First-principles data

Within r²SCAN+rVV10, InTlCsCl$_3$ (C2/m) is found to have an electrons per atom (filled shells, Cs 5p) of 6.0, a band centre from the valence band top (filled shells, Cs 5p) of -8.31 eV, an electrons per atom (filled shells, Tl 6s) of 1.8, a band centre from the valence band top (filled shells, Tl 6s) of -4.64 eV, an electrons per atom (filled shells, Tl 6p) of 0.9 and an electrons per atom (filled shells, In 5s) of 1.6.
Within HSE06 hybrid DFT, WMn$_2$Ca$_3$O$_9$ (P2$_1$/c) is found to have a computed least direct gap of 1.74 eV.